Computed values

Q: What does DD-RSH-CAM give for a phosphorus atom occupying a gallium lattice site (PGa) in luzonite-type Ga₃AlAs₄ (chemically ordered alloy)?
A: The emission bandwidth at 300 K for hole capture by a center of charge 0 is 0.22 eV.

Task: estimate the HSE06 result for a titanium atom occupying an arsenic lattice site (TiAs) in α-As₂Te₃ (Wyckoff letter i, multiplicity 4, bonded to 6 Te, mean bond length 2.87 Å) (remark: this method missed its lab check on levels).
Answer: luminescence band width at 300 K for capture of an electron by the defect with charge +1 0.23 eV